According to PBEsol ΔSCF on r2SCAN+rVV10 geometries, a C atom (in C6H16NSi; bonded to 3 H and C; one of 4 alike) of reacted SiH3(NiPr2) (split into C6H16NSi (on O) and H (on Hf)) on bare monoclinic-phase HfO2 (-111) substrate (coverage 0.76 × 10¹⁴ cm⁻²) (remark: not checked against measurements; other products may be lower) has a C 1s core-electron binding energy shift (ΔCEBE) relative to C bound to 3 H and C in an isolated SiH3(NiPr2) molecule of -0.32 eV.
At the DFT-HSE06 level, a boron vacancy defect adjacent to an oxygen dopant on a nitrogen site in h-boron nitride (at the measured lattice, charge -1, spin 1/2, about C2v symmetry, nucleus: B with 3 N at 1.40 to 1.49 Å, 1.4 Å from the atom with the most spin, mean of 2 alike) shows a ¹¹B quadrupolar coupling constant C_Q of 3.41 MHz, a η of 0.41, a Voronoi spin population of the atom of 0.011 electrons, a s-orbital spin population in the atom's PAW sphere of 0.002 electrons and a spin-up minus spin-down p occupation in the atom's PAW sphere of 0.003 electrons.
According to DFT-r2SCAN, a silicon dopant on an arsenic site adjacent to a nitrogen dopant on an arsenic site in GaAs (gallium(III) arsenide) (charge -1, Cs symmetry, atom: the defect's N, with 4 Ga as neighbours) has a largest eigenvalue of the on-site force-constant matrix (all other atoms held fixed) of 10.6 eV/Å², an on-site IFC (intermediate axis, other atoms fixed) of 9.90 eV/Å² and a smallest eigenvalue of the on-site force-constant matrix with all other atoms held fixed of 8.86 eV/Å².
At the detailed balance with unit sticking on r2SCAN+rVV10//rev-vdW-DF2 level, the SiCl3N(CH3)2 adsorbate on the Si/Ti-terminated Ti5Si3(0001) facet (remark: the same calculation in rev-vdW-DF2 missed its lab check on binding energies; run without spin, with rev-vdW-DF2's change with spin added; the program warned about an electronic state; some starts fell apart, so it may be short-lived) shows a log10 of the rate constant for desorption in s⁻¹ at 200 °C of 7.3, a log10 of the rate constant for desorption in s⁻¹ at 300 °C of 9.2 and a log10 of the rate constant for desorption in s⁻¹ at 400 °C of 10.6.
At the RPBE on r2SCAN geometries level, Fe impurity in WC (tungsten monocarbide) (P-6m2) (element-rich limits at μ_i = μ_i(pure element) or where a vacancy formation energy reaches zero, other compounds neglected) (remark: not checked against measurements) shows an equilibrium interstitial diffusion activation energy Q in the W-rich limit, measured from its lowest-energy site of 6.81 eV and an equilibrium interstitial diffusion activation energy Q in the C-rich limit, measured from its lowest-energy site of 7.22 eV.
According to DFT-r2SCAN, a hydrogen interstitial defect adjacent to a magnesium dopant on an aluminum site in rhombohedral lanthanum aluminum oxide (charge 0, C1 symmetry, local vibrational mode: the 3rd highest of 4, a bend or wag of H across its bond to O) (remark: may depend on the cell's size and k-points) has a vibrational frequency in the harmonic approximation of 1163 cm-1 and a harmonic vibrational frequency of the deuterated defect (H → D) of 839 cm-1.
According to HSE06 on r2SCAN+rVV10 geometries, an α-In2Se3-type monolayer of AlInS2Se (S-Al-Se-In-S from the bottom) (the polar form is the one with its fourfold metal below, in a form with sixfold metals and the middle anion centred (AbCaB), on the polar form's lattice) (remark: not checked against measurements) has an E − E_polar of 166.42 meV per 5-atom cell.
According to DFT-r2SCAN, a sulfur interstitial defect in Ni3Si (trinickel silicide) (Pm-3m) (lowest-energy site, S coordinated by 6 Ni and 2 Si, S from H2S with H2 as by-product) (remark: not checked against measurements; the small cell strains the interstitial, raising its energy) has a dissolution energy neglecting zero-point vibrations of 4.43 eV and a zero-point-corrected energy of solution ΔE_sol of 4.36 eV.
At the PBEsol ΔSCF on r2SCAN+rVV10 geometries level, a surface Si atom (bonded to 3 Co and 3 Si, and to Cl of the adsorbate; 0.1 Å below the adsorbate-free surface's top heavy atom) beside reacted GaCl3 (split into Cl2Ga (on Co and Si) and Cl (on Co and Si)) on bare CoSi2(111), ending in a Si-Co-Si trilayer (coverage 0.91 per nm²) (remark: its lab check passed, but had no case like this; other products may be lower) shows a Si 2p3/2 binding energy (referenced to the Fermi level, calibrated to one measured line) of 99.65 eV and a binding energy offset of the silicon 2p3/2 photoemission peak from the substrate's own peak of 0.08 eV.
At the r2SCAN on HSE06 geometries level, a magnesium dopant on an aluminum site adjacent to a calcium dopant on an aluminum site in AlN (aluminium nitride) (charge -1, spin 1/2, about Cs symmetry, nucleus: Ca with 5 N at 2.18 to 2.89 Å, part of the defect, 2.19 Å from the atom with the most spin) (remark: the isotropic part lacks core polarization) shows a ⁴³Ca Fermi-contact hyperfine constant of -14.2 MHz and an anisotropic ⁴³Ca hyperfine constant b (A∥ = a + 2b) of -8.51 MHz.
According to RPBE//rev-vdW-DF2, the reaction MoCl4(g) + 10 SiH2Cl2(g) → MoSi2(s) + 8 SiHCl3(g) + 6 H2(g) (remark: this method missed its lab check, putting depositions too far uphill) has a reaction energy without zero-point or thermal corrections of -3.59 eV, a reaction free energy at 200 °C with each gas at 1 bar of -4.60 eV, a reaction free energy at 300 °C with each gas at 1 bar of -4.77 eV and a reaction free energy at 400 °C with each gas at 1 bar of -4.95 eV.
According to DFT-PBEsol, palladium segregated at the Cu(111)∥Al-terminated wz-AlN(0001) coincidence interface (A = 0.72 nm² per solute, coincidence lattice of 13:9 surface meshes, azimuthal rotation 13.9°, AlN strained by -2.2% and -2.2%) (remark: not checked against measurements; an idealized interface, with no sites tried inside the AlN) has a solute segregation energy to the lowest-energy site from a substitutional site in bulk Cu (negative if bound) of -0.39 eV.
At the ωB97M-V/C-PCM//B3LYP-D4 with no outer waters level, [Co(C2H8N2)2(H2O)2]²⁺ + C2H8N2 = [Co(C2H8N2)3]²⁺ + 2 H2O (aqueous) (ligand, in any protonation state: ethylenediamine) (remark: the same calculation in ωB97M-V/SMD missed its lab check) shows a log K for binding at 25 °C of 10.5.
According to DFT-r2SCAN, In-site Ni impurity at the Lomer edge dislocation with P core in InP (indium(III) phosphide) (F-43m) (Burgers vector 1/2⟨110⟩, line along ⟨110⟩, glide plane (001), core structure: 5/7 ring, one defect per 16.7 Å of line) (remark: not checked against measurements; the crystal between the cell's cores is strongly sheared) has a Fermi level above the bulk VBM at which the defect in the bulk changes between charge states 0 and -1 of 0.40 eV.
According to transition-state theory on r2SCAN+rVV10, the reaction N-H* + N-Al(NH2)2* → (N)2Al(NH2)* + NH3 (condensation; following N-H* + AlMe3 → N-AlMe2* + CH4 and then N-AlMe2* + NH3 → N-AlMe(NH2)* + CH4 and then N-AlMe(NH2)* + NH3 → N-Al(NH2)2* + CH4; the grafted Al is bonded to one N and two NH2 of the surface) on NH2/NH-terminated β-Si3N4(0001) (6.0 and 6.0 nm⁻², respectively) (simulation box cross-sectional area: 1.50 nm2) (remark: not checked against measurements; the products lie above the transition state) has a log10 of the barrier-crossing rate constant (k in s⁻¹) at 100 °C of 6.1, a log10 of the barrier-crossing rate constant (k in s⁻¹) at 200 °C of 7.5, a log10 of the barrier-crossing rate constant (k in s⁻¹) at 300 °C of 8.5 and a log10 of the barrier-crossing rate constant (k in s⁻¹) at 400 °C of 9.2.
According to DFT-r2SCAN, an O atom (bonded to 3 Ga; 3.56 Å from the defect) at an O vacancy holding two H (charge +2; as one H on metal and a hydroxyl; the missing O was bonded to 3 Ga; nearest metals Ga at 1.9 Å, Ga at 1.9 Å, Ga at 3.1 Å, Ga at 3.8 Å and Ga at 3.9 Å) in amorphous In-Ga-O with In:Ga = 1:5 (remark: such values missed their lab check; a learned potential made the glass) has a ¹⁷O quadrupolar coupling constant C_Q of 6.25 MHz and a quadrupole asymmetry parameter η of 0.29.
According to ωB97M-V//ωB97X-D3(BJ), the gas-phase dissociative electron attachment e⁻ + VCp(OH) → VCp + OH⁻ (remark: not checked against measurements) has a reaction threshold energy from thermochemistry at 0 K of 3.77 eV.
At the transition-state theory on RPBE with r2SCAN+rVV10's prefactor level, a single Ta adatom on Al(111) under 1.5% of biaxial tension (remark: not checked against measurements; the adatom is metastable, as it's lower once it enters or rearranges the surface) shows a per-path rate constant for hopping in the lowest-barrier direction at 25 °C of 1.4e+08 s⁻¹, a per-path rate constant for hopping in the lowest-barrier direction at 100 °C of 9.8e+08 s⁻¹, a per-path rate constant for hopping in the lowest-barrier direction at 250 °C of 8.9e+09 s⁻¹ and a per-path rate constant for hopping in the lowest-barrier direction at 400 °C of 3e+10 s⁻¹.
At the rev-vdW-DF2 level, AlH(CH3)2_ad → AlH(CH3)_ad + CH3_ad on F-precovered Al3Ti(110) (Al-term., 15.0 F_ad/nm²) (slab area 1.4 × 10⁻¹⁴ cm² per cell) (remark: this method puts whole depositions too far uphill; the surface itself rearranges; an adsorbed state may be short-lived; the layer rearranges into a lower form than its reference; the layer has a lower arrangement that the search missed; may include a further rebuilding of the surface) shows an energy change of the surface reaction, each species adsorbed on its own of -1.30 eV.
At the harmonic transition-state theory on r2SCAN+rVV10//rev-vdW-DF2 level, the reaction RhCl(CO)2* → Rh(CO)2* + Cl* on Rh(211) precovered with 11.2 H per nm² (1.07 nm² cell) (remark: the same calculation in rev-vdW-DF2 missed its lab check on clean surfaces' barriers; the barrier may be too high, as the path starts above the reactants' lowest state; any barrier to entering the layer is left out; the slab's lower magnetic state isn't used; may be too fast, as any rise to the separated fragments isn't counted) shows a log10 of the reactive sticking coefficient at 300 °C, neglecting site blocking by the layer of 0.0.
At the DFT-r2SCAN level, an O atom (bonded to 1 In, 1 Ga and 1 Zn; 3.61 Å from the defect) at interstitial H (charge -1; as H on metal; nearest metals Ga at 1.6 Å, In at 1.9 Å, Ga at 2.9 Å, In at 3.3 Å and Ga at 3.4 Å) in amorphous In-Ga-Zn-O (In:Ga:Zn = 2:3:1) (remark: not checked against measurements; a learned potential made the glass; usually not the lowest form at this charge; includes a lasting rearrangement of the glass; without the cell's charged background, about 0.2 eV higher per unit of positive charge; with the core hole its sign may differ) shows an initial-state O 1s core-level shift (CLS) from the mean O binding energy in the defect-free film of -0.37 eV and an O 1s binding energy shift in the initial-state approximation, relative to the same atom without the defect of -0.06 eV.
At the transition-state theory with Eckart tunneling on ωB97M-V//ωB97X-D3(BJ) level, the gas-phase oxidative addition MoHCp(CO)2 + CH4 → MoH2(CH3)Cp(CO)2 (remark: this method missed its lab check on rates; may be far slower at low pressure) shows a log10 k_HPL at 100 °C (k in cm³/molecule/s) of -15.2, a log10 k_HPL at 200 °C (k in cm³/molecule/s) of -14.8, a log10 k_HPL at 300 °C (k in cm³/molecule/s) of -14.5 and a log10 k_HPL at 400 °C (k in cm³/molecule/s) of -14.2.
At the LC-ωPBE-D3(BJ)/SMD//B3LYP-D4 with no outer waters level, the aqueous conversion of [Fe(C2H3N3)2(H2O)4]²⁺ (octahedral, quintet, ligand bound by 2 ring N, protonated at ring N ×2) to [Fe(C2H3N3)2(H2O)3]²⁺ (trigonal bipyramidal, quintet, ligand bound by 2 ring N, protonated at ring N ×2) (balanced by liquid water; ligand, in any protonation state: 1,2,4-triazole) (remark: not checked against measurements) shows a Gibbs energy change under standard-state conditions at 25 °C of -1.6 kJ mol⁻¹.
At the DFT-r2SCAN level, substitutional Si on the Ga site at the Ga-core 90° Shockley partial in GaP (gallium(III) phosphide) (F-43m) (Burgers vector 1/6⟨112⟩, line along ⟨110⟩, glide plane (111), core structure: glide set, with the double-period reconstruction, one defect per 15.4 Å of line) (remark: this method missed its lab check in Si; includes the potential of a charged line, which depends on the cell) shows a segregation energy to the dislocation for charge state +1, sign chosen so that positive means attraction of 0.75 eV.
According to DFT-PBEsol, Al on Ge's site next to Bi on Ge's site in diamond-cubic Ge (Fd-3m) (at the measured lattice, charge 0, C3v symmetry) has a mean Al–Ge distance over 3 neighbors of the defect Al atom in a 64-site cell with one k-point of 2.413 Å.
According to r2SCAN+rVV10 on r2SCAN geometries, a single interstitial Ba atom in a-Si2N2O (in charge state +2, E_F = (E_VBM + E_CBM)/2, averaged over the most favourable site per cell) (remark: not checked against measurements; a learned potential made the glass) has an insertion energy relative to bulk Ba of -2.04 eV and a solution energy referenced to the isolated Ba atom of -4.23 eV.
According to DFT-HSE06, a rhenium dopant on an aluminum site in Ga3AlP4 (P-43m) (ordered phase of the alloy) has a distance between Re and its nearest neighbor P in the -1 charge state of 2.29 Å and a distance of the Re atom from the lattice site, charge -1 of 0.11 Å.
At the RPBE on r2SCAN geometries level, the recoil ejection of S from the surface of monolayer of WS2 (kick 50° from the outward normal at a random open azimuth to the S atom, which has 3 S-W bonds to the surface and is outermost, 1.39 nm² cell at 0 K) (remark: not checked against measurements) shows an energy cost of removing a neutral sulfur atom with all atomic positions fixed of 5.58 eV.
According to G0W0@ωB97X-D3(BJ)//ωB97X-D3(BJ), gaseous SbH2(NEtMe) (name: (ethylmethylamido)dihydridoantimony) (remark: not checked against measurements) has a binding energy of occupied level 14, counted from the highest, with levels of like energy grouped of 23.9 eV and a binding energy of occupied level 15, counted from the highest, with levels of like energy grouped of 27.5 eV.
At the harmonic transition-state theory on rev-vdW-DF2 level, the reaction Ir(C2H4)2(Cp)* → Ir(cyclo[CCHCHCHCH])(C2H4)2* + H* on Ir(211) (remark: this method missed its lab check on barriers; an adsorbate's ring lies on the surface, and has nearly left its metal; the barrier may be far too high, as the path may not begin at the reactant's lowest pose; it probably has a faster way to split) shows a log₁₀ of the forward rate constant k_f (s⁻¹) at 200 °C of 0.7, a log₁₀ of the forward rate constant k_f (s⁻¹) at 300 °C of 2.6, a log₁₀ of the forward rate constant k_f (s⁻¹) at 400 °C of 3.9 and a base-10 logarithm of the per-site reverse rate constant in s⁻¹ at 300 °C and unit coverages of -4.8.
According to DFT-r2SCAN, an O atom (bonded to 1 Ga and 2 Zn; 2.58 Å from the defect) at an O vacancy holding one H (charge -1; as H on metal; the missing O was bonded to 1 Ga and 3 Zn; nearest metals Ga at 1.6 Å, Zn at 1.7 Å, Zn at 2.1 Å, Zn at 2.2 Å and Zn at 3.0 Å) in amorphous Ga-Zn-O with Ga:Zn = 1:5 (remark: not checked against measurements; a learned potential made the glass; it may ionize in a larger cell; metals trap two of the electrons, and in HSE06 such forms are almost never as stable as charge +1; without the cell's charged background, about 0.2 eV higher per unit of positive charge; with the core hole its sign may differ) has an initial-state O 1s core-level shift (CLS) from the mean O binding energy in the defect-free film of -0.41 eV and an O 1s binding energy shift in the initial-state approximation, relative to the same atom without the defect of -0.18 eV.
According to PBE0-D3(BJ)/SMD//B3LYP-D4 with no outer waters, the aqueous conversion of [RuO2(C3H3O4)(OH)(H2O)] (trigonal bipyramidal, triplet, ligand bound by 1 carboxyl O, protonated at carboxyl O) to [RuO2(C3H4O4)(OH)2] (trigonal bipyramidal, singlet, ligand bound by 1 carboxyl O, protonated at carboxyl O ×2) (balanced by liquid water; ligand, in any protonation state: malonate) (remark: not checked against measurements) has a Gibbs energy change under standard-state conditions at 25 °C of 25.3 kJ mol⁻¹.